Calculated properties

r²SCAN gives TiVCAs (P-3m1) a G of 134 GPa, a Young's modulus (Y) of 327 GPa, a ν of 0.23, a ρ_calc of 6.19 g/cm^3, a bulk modulus under hydrostatic loading of 199 GPa and a universal anisotropy index A^U of 0.28.
r²SCAN predicts that Sc6CrS8 (I4/mmm) has a G of 59.6 GPa, a Young's modulus (Y) of 148 GPa, a ν of 0.24, a ρ_calc of 3.45 g/cm^3, a bulk modulus under hydrostatic loading of 93.7 GPa and a universal anisotropy index A^U of 0.64.
r²SCAN predicts that Ca4Pt2Au (R-3m) has a G of 24.5 GPa, a Young's modulus (Y) of 64.2 GPa, a ν of 0.31, a ρ_calc of 7.22 g/cm^3, a bulk modulus under hydrostatic loading of 55.9 GPa and a universal anisotropy index A^U of 0.27.
r²SCAN gives Sr4YMg5 (P4/mmm) a G of 14.8 GPa, a Young's modulus (Y) of 36.7 GPa, a ν of 0.24, a ρ_calc of 2.68 g/cm^3, a bulk modulus under hydrostatic loading of 23.8 GPa and a universal anisotropy index A^U of 2.0.
r2SCAN+rVV10 gives Ca8As5I (I-4) a G of 29.4 GPa, a Young's modulus (Y) of 72.6 GPa, a ν of 0.23, a ρ_calc of 3.75 g/cm^3, a bulk modulus under hydrostatic loading of 45.6 GPa and a universal anisotropy index A^U of 0.31.
r²SCAN predicts that La4MgCo (F-43m) has a G of 11.4 GPa, a Young's modulus (Y) of 31.2 GPa, a ν of 0.37, a ρ_calc of 5.95 g/cm^3, a bulk modulus under hydrostatic loading of 39.9 GPa and a universal anisotropy index A^U of 1.1.
r2SCAN+rVV10 predicts that tetragonal double perovskite Cs2AgAuCl6 has a G of 12.0 GPa, a Young's modulus (Y) of 30.7 GPa, a ν of 0.28, a ρ_calc of 4.57 g/cm^3, a bulk modulus under hydrostatic loading of 23.1 GPa and a universal anisotropy index A^U of 0.63.
r²SCAN predicts that Sc2ZrZnN (P4/mmm) has a G of 96.1 GPa, a Young's modulus (Y) of 230 GPa, a ν of 0.20, a ρ_calc of 5.10 g/cm^3, a bulk modulus under hydrostatic loading of 126 GPa and a universal anisotropy index A^U of 0.06.